Calculated properties

Q: What does r2SCAN give for amorphous SiO2/largely crystalline HfO2 with an oxide layer of 75% Sr and 25% Te (remark: a learned potential made the glass)?
A: The threshold-voltage change (ΔV_TH) is -1.175 V, the additional thickness is 2.790 Å and the energy per cation relative to the crystalline oxide is -0.964 eV.